DFT results

* BaLaNO in Pmc21, neutral F interstitial, 32-atom cell: HSE06 hybrid DFT (remark: doubtful: the run may have ended in a false, metastable or unconverged electronic or spin state) computed maximum bandgap in the neighbourhood of the Fermi energy 2.233 eV, computed HOMO-LUMO gap 0.000 eV, total spin moment per cell 0.500 μB, largest atomic spin magnetic moment 0.154 μB
* tetragonal Fe4 Pt5 V1 in P4/mmm: SevenNet-l3i5 (machine-learned potential) formation energy from the elements -0.33 eV atom⁻¹
* Ba3Fe3Si2TaO14 in P321, neutral Ba vacancy, 46-atom cell, from the pure elements: HSE06 hybrid DFT (remark: not the ground state; doubtful: it includes the strain energy of another functional's geometry) formation energy E_f 10.48 eV
* Tl2HgGeTe4 in I-42m, (100) surface, 12.5 Å film: DFT (PBEsol) electron affinity χ 4.72 eV
* Fe2 Pt2 V1, (001)-oriented slab, thickness ≈ 8 Å, indexed as {110} in the underlying tetragonal cell, Ni substituted for the outermost Pt: DFT (PBEsol) (remark: doubtful) work function φ 4.54 eV
* tetragonal C4 Nb1 Ta2 Ti1 in P4/mmm, (110) slab, film thickness 8.8 Å: HSE06 hybrid DFT density of electronic states g(E) within roughly 0.2 eV on either side of the Fermi level 0.225 states/eV per atom
* tetragonal Cu8 In1 in I4/mmm: r2SCAN+D3(BJ) density of electronic states g(E) within roughly 0.2 eV on either side of the Fermi level 0.300 states/eV per atom
* tetragonal Ge1 Hf1 V1 in P4/nmm, (100) slab, film thickness 3.7 Å: r2SCAN+SOC work function φ 3.92 eV
* monoclinic As1 Sb2 Se2 in C2/m, point defect Sn_Sb (3-fold site), 1 out of 12: DFT-LDA (remark: doubtful: it includes the strain energy of another functional's geometry) energy of substitution 0.24 eV
* orthorhombic Mg1 Nb2 S4 in Pnnm: r2SCAN meta-GGA formation energy from the elements -1.47 eV atom⁻¹
* WMo3S6Se2 in Imm2, neutral H interstitial, 24-atom cell: DFT-LDA computed HOMO-LUMO gap 0.000 eV
* NbWMoSe6 in Cm, sheet, 1 layer: OFR2 (remark: doubtful: it includes the strain energy of another functional's geometry) formation energy from the elements -0.73 eV atom⁻¹